Computed values

jadarite (NaLiHSiB$_{3}$O$_{8}$) by AM05 -> stiffness matrix element C33 119 GPa, stiffness matrix element C44 31.4 GPa, stiffness matrix element C66 27.1 GPa
antifluorite Na$_{2}$S (space group Fm$\bar{3}$m, #225) by revTPSS -> stiffness matrix element C33 53.5 GPa, stiffness matrix element C44 17.1 GPa, stiffness matrix element C66 17.1 GPa; vs measured: C44 21.3 GPa (antifluorite)